First-principles data

Calculations on Mg2V3O5 in R3m with r2SCAN+U yield a density of 4.77 g/cm^3 and a formation energy ΔE_cp relative to the most competing phases of 13 meV/atom.
Calculations on NaTaN2 in #166 with HSE06 yield a computed minimum vertical gap between the valence and conduction bands of 2.93 eV.
Calculations on CaBe2F6 in #5 with HSE06 yield a formation energy of -3.61 eV per atom.
With HSE06, we obtain for Fe(OH)2F in #9 a computed minimum vertical gap between the valence and conduction bands of 4.25 eV.